Computed values

HSEsol run on CoCuAg8 (space group Cmmm) (remark: not the ground state) finished: average volume per atom = 15.9 Å³ per atom
r²SCAN run on MgY2SnN4 (space group I-42m) finished: lowest optical phonon frequency at Γ (imaginary shown as negative) = 164.9 cm⁻¹, average high-frequency dielectric constant = 5.797, mean long-wavelength refractive index = 2.408, optical anisotropy Δn (ne − no) = 0.025
HSE06 run on Ba3La (space group Fm-3m) finished: ΔHf = 0.16 eV atom⁻¹
r²SCAN run on ZnV2Te4 (space group C2/m) finished: total magnetic moment per atom = 0.57 μB/atom
r²SCAN-L run on PbSi5C4Ge2 (space group P3m1) finished: ΔHf = 0.44 eV atom⁻¹
rVV10 run on MgGa2Se4 (space group R-3m) finished: elastic stiffness coefficient c44 = 11.17 GPa, ν (Hill average) = 0.292
rVV10 run on Ca2MnO2Cl2 (space group I4/mmm) finished: ΔHf = -2.40 eV atom⁻¹
GGA-PBEsol run on Th3P4-type Ti3N4 (space group I-43d) finished: ΔHf = -1.44 eV atom⁻¹
MACE-MPA-0 (machine-learned potential) run on Mg3ZnSi2O8 (space group Cm), +1% uniaxial strain along [001] finished: elastic strain energy = 0.775 meV atom⁻¹, uniaxial normal stress (compression negative) = 2.716 GPa
GGA-PBEsol run on Hf3SiO8 (space group Immm) finished: ρ_calc = 8.567 g/cm^3, average nearest-neighbour interatomic distance = 1.909 Å, lattice parameter a = 6.169 Å, b-axis length = 6.558 Å, lattice constant c = 6.626 Å, mean Si–neighbor distance (6 nearest neighbors) = 1.843 Å
GGA-PBEsol run on YCuSi (space group P-62m) (remark: doubtful) finished: phonon contribution to the basal-plane electrical resistivity at 300 K = 69.21 μΩ cm, phonon contribution to the c-axis resistivity at 300 K = 28.27 μΩ cm, total EPC strength λ = 0.155, electronic mean free path at T = 300 K = 12.21 nm
r²SCAN run on SrAg2Al (space group R3m), on the lattice of SrAg2Zn finished: (ρλ)_ab = 9.620 10⁻¹⁶ Ω m², ρλ along the c-axis = 44.24 10⁻¹⁶ Ω m²
PET-OMat-S (machine-learned potential) run on Ga5P3Sb2 (space group R3m) finished: elastic stiffness coefficient c44 = 31.41 GPa, ν (Hill average) = 0.248, theoretical Vickers hardness (Hv, empirical model) = 5.273 GPa, longitudinal sound velocity vl (polycrystalline) = 4.719 km s⁻¹, shear sound speed (polycrystalline) = 2.733 km s⁻¹, Debye temperature ΘD from the average sound velocity = 311.6 K
WC run on Sr2Ir2GaSi (space group P4mm), on the lattice of Sr2Ir2GaGe finished: calculated band gap = 0.00 eV
PBEsol+D3 run on NaSrSb (space group F-43m) finished: calculated smallest direct gap = 1.724 eV
r²SCAN run on Fr2AgBiBr3Cl3 (space group Fmm2) finished: average volume per atom = 34.5 Å³ per atom